Simulation summary

Calculations on Sr₃AlAs₃ (strontium aluminum arsenide) [Cmce, No. 64] with r²SCAN + spin-orbit coupling (remark: The undoped crystal's own electrons and holes change the coefficient by 10 μV/K or more up to 10¹⁸ per cm³ at 900 K, and the second set's often at heavier doping and lower temperature too. Those values hang on the gap, and on giving electrons and holes the same relaxation time. r2SCAN usually makes a gap too narrow. HSE06 gives these bands a gap of 1.52 eV) yield an intrinsic σ/τ along the a axis at 600 K of 1.5e-05 ×10¹⁸ per Ω m s, an intrinsic σ/τ along the a axis at 900 K of 0.0015 ×10¹⁸ per Ω m s, a σbb/τ at zero doping and T = 600 K of 2.3e-05 ×10¹⁸ per Ω m s, a σbb/τ at zero doping and T = 900 K of 0.0028 ×10¹⁸ per Ω m s, a ratio of c-axis electrical conductivity to relaxation time at 600 K without doping of 3.1e-05 ×10¹⁸ per Ω m s and a ratio of c-axis electrical conductivity to relaxation time at 900 K without doping of 0.0035 ×10¹⁸ per Ω m s.
Calculations on Be₂N₃P [Cmc2₁, No. 36] (T/K = 300) with DFT-r2SCAN yield a frequency at 50% cumulative lattice thermal conductivity of 206 1/cm and a frequency at 90% cumulative lattice thermal conductivity of 461 1/cm.
With HSE06 + spin-orbit coupling, we obtain for LaZnSn intermetallic [P6₃/mmc, No. 194] an equilibrium electron-hole pair density of the undoped crystal at 300 K of 4.8e+20 cm⁻³, an equilibrium electron-hole pair density of the undoped crystal at 600 K of 5.1e+20 cm⁻³ and an equilibrium electron-hole pair density of the undoped crystal at 900 K of 5.5e+20 cm⁻³.
With r²SCAN + spin-orbit coupling, we obtain for Al₂GeS [I-42d, No. 122] a Sa (undoped, 900 K) of -479 uV/K and an intrinsic Scc(900 K) of -409 uV/K.